LAK run on interstitial carbon in an m-HfO2(010) stack contacted on both sides by TiN(001) electrodes, with an O excess of 3.7 nm⁻², outer atomic plane of the electrode at interface 1, 9.4·10¹³ per square centimeter (remark: one site in one model) finished: Bader charge of the C atom = -0.71 e